compound; symmetry; system; functional; remark; result
monoclinic HfO2; -; In-on-Hf substitution paired with the O vacancy, net charge -1, at the O lattice position having 3 Hf atoms 2.04 to 2.14 Å away; DFT-r2SCAN; such values missed their lab check; "initial-state O 1s binding-energy shift from the perfect crystal (one atom 2.4 Å from the defect's centre) -0.46 eV; initial-state O 1s binding-energy shift from the perfect crystal (one atom 2.5 Å from the defect's centre) -0.46 eV; initial-state O 1s binding-energy shift from the perfect crystal (one atom 2.6 Å from the defect's centre) -0.30 eV; initial-state O 1s binding-energy shift from the perfect crystal (one atom 2.7 Å from the defect's centre) -0.44 eV; initial-state O 1s binding-energy shift from the perfect crystal (one atom 2.9 Å from the defect's centre) -0.01 eV; initial-state O 1s binding-energy shift from the perfect crystal (one atom 3.0 Å from the defect's centre, the 3rd highest in value of 3 sorts there) -0.10 eV"
BH3 on clean Ir(111); -; 0.98 intact molecules per nm²; vdW-DF2; "the same calculation in r2SCAN+rVV10 missed its lab check; counts from the monomer, though the vapour can be largely dimers; at best metastable, as a reacted form is lower in r2SCAN+rVV10"; adsorption energy (negative if bound) -1.38 eV
XeF2 on amorphous Al2O3 (7.2 F per nm²); -; 0.90 intact molecules per nm²; ωB97M-V//r2SCAN+rVV10; "not checked against measurements; one small patch, and a learned potential made the glass; the surface is metastable, as it has a lower form; at best metastable, as a reacted form is lower in r2SCAN+rVV10"; adsorption energy (negative if bound) -1.46 eV
bare Si(100) slab with p(2×2) dimer buckling; -; "Si atom (in SiH3; bonded to 3 H, and to Si of the surface) of reacted SiH3(NEt2) (split into SiH3 (on Si) and C4H10N (on Si)), surface concentration Γ = 0.85 nm⁻²"; HSE06 ΔSCF on r2SCAN+rVV10 geometries; "its lab check passed, but had no case like this; other products may be lower"; "core-level Si 2p3/2 binding energy (from the vacuum level of the adsorbate-free surface, calibrated to one measured line) 104.97 eV; core-level Si 2p3/2 binding-energy shift (relative to the substrate's own line) 0.67 eV"
CH3-precovered Mo(321) (7.2 CH3 per nm²) with adsorbed MoO2Cl2; -; slab cell with a surface area of 1.11 nm²; rev-vdW-DF2; "this method missed its lab check on clean surfaces; the layer rearranges into a higher form than its reference, and a lower one may exist; the search may have missed a lower arrangement of the layer"; adsorption energy (negative if bound) -3.77 eV
alpha-quartz SiO2; P3221; P on Si's site next to a vacancy of O, net spin 0 μB at charge +3 and 1 μB at charge +2, in a metastable form at charge +2; HISS; "it has rearranged away from the named sites; the pair isn't bound at some charges; an unsure charge correction; other motions may carry the capture; the carrier changes its orbital on the way; such barriers missed their lab check, and real ones can be far lower"; Marcus capture barrier (electron capture at charge +3) 0.73 eV
self-trapped holes (a peroxide at charge +2) in amorphous In-Ga-Zn oxide (In:Ga:Zn = 5:1:3); -; on atoms within a few Å of an O site at the top of the valence band, originally bonded to Zn at 1.90 Å, Zn at 1.94 Å, Zn at 1.95 Å, In at 2.64 Å; DFT-r2SCAN; "a learned potential made the glass; not checked against measurements, and a related check on crystals missed; a single hole may be bound too weakly; one site in one model"; effective correlation energy U 0.10 eV
clean (001) face of TiSi2 in the C54 structure; -; "surface Si atom (bonded to 2 Si and 4 Ti, and to Sn of the adsorbate; 0.1 Å below the adsorbate-free surface's top heavy atom) beside reacted Sn(NMe2)4 (split into C2H6NSn (on Si and Ti), 2 × C2H6N (on Ti) and C2H6N (on Si)), surface concentration Γ = 0.64 nm⁻²"; r2SCAN ΔSCF on r2SCAN+rVV10 geometries; "its lab check passed, but had no case like this; the thin slab distorts; the surface is metastable, as it has a lower form; other products may be lower"; "core-level Si 2p3/2 binding energy (from the Fermi level, calibrated to one measured line) 99.02 eV; core-level Si 2p3/2 binding-energy shift (relative to the substrate's own line) 0.05 eV; initial-state part of the Si 2p3/2 shift (relative to the substrate's own line) 0.13 eV; final-state (screening) part of the Si 2p3/2 shift (relative to the substrate's own line) -0.08 eV"
Ru(0001)-(2×2) with 0.25 ML of O in hcp sites; -; "surface Ru atom (bonded to 9 Ru, and to F of the adsorbate; 1.2 Å below the adsorbate-free surface's top heavy atom; one of 2 alike) beside intact adsorbed MoF6, surface concentration Γ = 0.99 nm⁻²"; RPBE ΔSCF on r2SCAN+rVV10 geometries; "its lab check passed, but had no case like this; partly dissociated, with a bond stretched by over 18%"; "core-level Ru 3d5/2 binding energy (from the Fermi level, calibrated to one measured line) 279.74 eV; core-level Ru 3d5/2 binding-energy shift (relative to the substrate's own line) -0.26 eV"
the aqueous reaction Si(OH)3(CH3) + H3PO4 → Si(OH)2(CH3)(OP(O)(OH)2) + H2O; -; undissociated molecules at 1 mol/L in pure water, no explicit solvent; ωB97M-V/C-PCM//B3LYP-D4; checked against only a few measurements; Gibbs energy of reaction at 25 °C -1.8 kJ/mol
amorphous InGaZnO4; -; "O atom (of a hydroxyl; neighbours Ga at 1.86 Å (which has 4 O), Zn at 2.04 Å (4 O), Zn at 2.48 Å (5 O); H at 0.985 Å; 0.99 Å from the defect) at interstitial H (charge +1; as a hydroxyl; nearest metals Zn at 2.3 Å, Ga at 2.5 Å, Zn at 2.6 Å, Ga at 2.7 Å and Zn at 3.4 Å)"; HSE06 on r2SCAN geometries; "such values missed their lab check; a learned potential made the glass; the sign means little, as η is near 1"; "quadrupole coupling C_Q of ¹⁷O 5.65 MHz; field-gradient asymmetry η 0.95"
AlN(10-10) with each surface Al terminated by one F and each surface N by one H; -; etch step *AlF + HCl(g) → *AlF-Cl + H (on 1 N) (HCl splitting its H-Cl bond), A_cell = 0.93 nm²; transition-state theory on rev-vdW-DF2//r2SCAN+rVV10; "not checked against measurements; a higher saddle may lie on the way"; "log10 of the rate of crossing the barrier in s⁻¹ (from the gas at 1 Torr, per free site, 25 °C) -27.3; log10 of the rate of crossing the barrier in s⁻¹ (from the gas at 1 Torr, per free site, 250 °C) -14.8; log10 of the rate of crossing the barrier in s⁻¹ (from the gas at 1 Torr, per free site, 600 °C) -8.0; log10 of the rate constant of crossing the barrier in s⁻¹ (from the adsorbed state, 25 °C) -24.0; log10 of the rate constant of crossing the barrier in s⁻¹ (from the adsorbed state, 250 °C) -8.9; log10 of the rate constant of crossing the barrier in s⁻¹ (from the adsorbed state, 600 °C) -1.0"
otherwise H-covered Ge(110); -; "band of the rock of AsH2 bonded to Ge (mixed with the wag of AsH2 bonded to Ge; one mode per cell) at the reacting site after the step AsH3(g) → AsH2* + H* (at two bonded surface atoms (bare Ge and bare Ge)), 1.4 nm² cell"; rev-vdW-DF2; "not checked against measurements; the product may have lower forms"; infrared intensity (per cell, field normal to the surface) 0.1 km/mol
PSG with a cation fraction P/(P + Si) of 1/9 (model Si32P4O74); -; reaction P=O + HF → P(F)-OH of one molecule with one P=O bond, for a typical P=O bond of 1.45 Å, d(P–O) = 1.45, 1.57, 1.57, 1.58 Å at the attacked P, doubly bonded O coordinated to 1 P; PBE0-D3(BJ) on r2SCAN+rVV10 geometries; "not checked against measurements; the glass is a bond-switching model"; energy of the molecule beside the bond before it reacts (relative to the free gas and the empty glass) -0.69 eV
gas-phase reaction Ag(hfac)(PMe3) → Ag(hfac) + PMe3; -; hfac: hexafluoroacetylacetonato; ωB97M-V//PBE0-D3(BJ); not checked against measurements; "bond dissociation enthalpy at 298 K 159.6 kJ/mol; Gibbs energy of reaction at 298 K and 1 bar 115 kJ/mol; Gibbs energy of reaction at 500 K and 1 bar 82 kJ/mol; Gibbs energy of reaction at 700 K and 1 bar 49 kJ/mol"
Ru on Ta's site in amorphous Ta50C25N25; -; mean over sites; RPBE on r2SCAN geometries; "not checked against measurements; a learned potential made the glass; some hops end in hardly any well; sites were chosen for an easy hop of the host's atom"; "barrier to hop into a neighbouring Ta vacancy 0.80 eV; activation energy of the vacancy hop relative to Ta's own (barrier difference less binding) 0.12 eV"
bulk Ga2O3; C2/m; etch reaction 1/2 Ga2O3(s) + 3 HCl(g) + pyridine(g) → GaCl3(py)(g) + 1.5 H2O(g) (py = pyridine); rev-vdW-DF2//r2SCAN+rVV10; only r2SCAN+rVV10 has a lab check's verdict; overall reaction energy per atom removed -1.62 eV
bare Cu(111); -; inhibitor layer of trimethylamine (bound by NMe3 → C3H8N* + ½ H2), 1.48 nm² cell; rev-vdW-DF2//r2SCAN+rVV10; "r2SCAN+rVV10 missed its lab check on layers' densities and losses; the full layer is unfavourable at 200 °C and 100 Pa; this layer may not form"; saturation coverage (until sites run out or further molecules gain over 0.5 eV less than the first) 2.7 molecules per nm²
ZnEt2 adsorbed on hydroxylated monoclinic ZrO2(-111), with 4.5 bridging OH per nm²; -; coverage 0.75 per nm², intact; rev-vdW-DF2//r2SCAN+rVV10; "not checked against measurements; a bond of the surface opens"; adsorption energy (negative if bound) -1.06 eV
reaction Rh(cod)(Cp)* → Rh(cyclo[CH2CH2CHCHCH2CHCHCH])(Cp)* + H* on Rh(111); -; cod: 1,5-cyclooctadiene; harmonic transition-state theory on optB88-vdW//rev-vdW-DF2; the same calculation in rev-vdW-DF2 missed its lab check on barriers; "log10 of the forward rate constant in s⁻¹ (200 °C) 6.3; log10 of the forward rate constant in s⁻¹ (300 °C) 7.5; log10 of the forward rate constant in s⁻¹ (400 °C) 8.4; log10 of the reaction probability per collision from the gas (300 °C) 0.0"
gas-phase ion-pair process e⁻ + HNiPr2 → CH3CHNHCH(CH3)2⁺ + CH3⁻ + e⁻; -; parent molecule: diisopropylamine; CCSD(T)//ωB97X-D3(BJ); not checked against measurements; thermochemical threshold energy at 0 K 8.50 eV
decomposition of adsorbed SiH2Cl to adsorbed SiH2 and adsorbed Cl on silicon-terminated TiSi(210) (indexed with b < c < a); -; -; RPBE//rev-vdW-DF2; -; activation barrier from the adsorbed reactant 0.07 eV
amorphous In-Ga-Zn oxide (In:Ga:Zn = 3:1:2); -; O atom (bonded to 2 In, 1 Ga and 1 Zn at 1.86 to 2.20 Å), defect-free, quenched sample 2; LAK on r2SCAN geometries; "such values missed their lab check; a learned potential made the glass"; quadrupole coupling C_Q of ¹⁷O -2.24 MHz
Sr-doped, O-deficient anatase TiO2 (2 Sr_Ti + 2 V_O in 8 f.u.); -; lowest-energy configuration found, relaxed to zero stress, space group P-1, parent anatase axes with a ≤ b; r2SCAN+rVV10; "this method missed its lab check; the anatase cell is probably only metastable; the anatase cell is partly reconstructed"; "soft-mode frequency along a 431 cm-1; soft-mode frequency along b 137 cm-1; soft-mode frequency along c 229 cm-1; soft-mode share of the ionic permittivity along a 0.18; soft-mode share of the ionic permittivity along b 0.12; soft-mode share of the ionic permittivity along c 0.17"
e + Ir(CO)(N2) → CO + Ir(N2)+ + 2e (dissociative ionization, gas phase); -; -; PBE0-D3(BJ)//ωB97X-D3(BJ); not checked against measurements; thermochemical threshold energy at 0 K 11.28 eV
isolated neutral Ar–Tl diatomic system; -; lowest electronic state obtained, classical binary collision, repulsive part of the potential only, energy in the centre-of-mass frame; scalar-relativistic PBE0; not checked against measurements; "momentum-transfer cross section (at 100 eV) 4.77 Å²; momentum-transfer cross section (at 300 eV) 2.87 Å²; momentum-transfer cross section (at 1000 eV) 1.54 Å²; momentum-transfer cross section (at 3000 eV) 0.792 Å²"
4H-SiC; -; P-on-C substitution paired with an interstitial F atom, most stable geometry for each charge state; DFT-r2SCAN; not checked against measurements; "lowest principal value of the elastic dipole (positive if it expands the crystal) (charge 0) 27.1 eV; middle principal value of the elastic dipole (positive if it expands the crystal) (charge 0) 28.7 eV; highest principal value of the elastic dipole (positive if it expands the crystal) (charge 0) 29.8 eV"
amorphous phase of In-Ga-Zn-O with 1:1:2 cation stoichiometry; -; "Zn atom (bonded to 4 O; 3.59 Å from the defect) at an O vacancy holding one H (charge +1; as H on metal; the missing O was bonded to 1 In and 3 Zn; nearest metals Zn at 1.8 Å, In at 2.1 Å, Zn at 2.3 Å, Zn at 2.5 Å and Zn at 3.6 Å)"; LAK on r2SCAN geometries; "such values missed their lab check; a learned potential made the glass"; quadrupole coupling C_Q of ⁶⁷Zn -16.6 MHz
gas-phase reaction GaBr3(C2H4) → GaBr3 + C2H4; -; -; a collision-limit estimate on ωB97M-V//PBE0-D3(BJ); "not checked against measurements; a ligand is only loosely held"; log10 of an upper bound on the high-pressure rate constant in s⁻¹ (200 °C) 12.7
gas-phase reaction Ni(CH2CHCH2)Cp → NiHCp + CH2CCH2; -; -; optB88-vdW//PBE0-D3(BJ); not checked against measurements; reaction enthalpy at 298 K 298.8 kJ/mol
CH2CC* → CH2* + C2* step on Si-terminated RhSi(011), MnP prototype, with b < a < c; -; -; rev-vdW-DF2; not checked against measurements; reaction energy (each species adsorbed separately) 0.74 eV
rutile TiO2; P42/mnm; Ag on Ti's site, net spin 0 μB at charge +1 and 1 μB at charge 0; DFT-HSE06; "the same atoms are lower as another defect; depends on the cell's size; such barriers missed their lab check, and real ones can be far lower"; Marcus capture barrier (electron capture at charge +1) 1.02 eV